Compound & System & Method & Remark & d(Cl–Al) of the new bond in the product [Å] \\
\hline
fluorinated α-Al2O3(0001), with 15.3 F per nm² & ligand transfer F* + GeCl4 → Cl* + GeFCl3, which hands Cl to a top Al atom (originally bonded to 3 O and 3 F), 1.37 nm² cell & r2SCAN+rVV10 & a surface atom is also pulled from its site; the product has a lower form & 2.05 \\